DFT results

CsKAgInCl6 (F-43m) by GGA-PBEsol (remark: doubtful: the cell and its end members may not have kept one structure) -> energy of mixing from Cs2AgInCl6 and K2AgInCl6 in the Fm-3m structure 0.809 meV/atom